First-principles data

Crystal	System	Functional	Remark	Transition level above valence band of 4H-SiC (+2/+1) [eV]
interstitial C near the interface of nitrided SiO2 on the polar faces of 4H-SiC	1.2 Å into the amorphous SiO2 from interface 1, the Si face, (0001), of 4H-SiC against nitrided SiO2, bonded to 1 C + 1 H at charge +2, bonded to 1 C + 1 H + 2 Si at charge -2	TASK	one site in one model; the defect moves or rebonds away from this site; not converged with the cell's size; the same calculation in HSE06 missed its lab check	0.48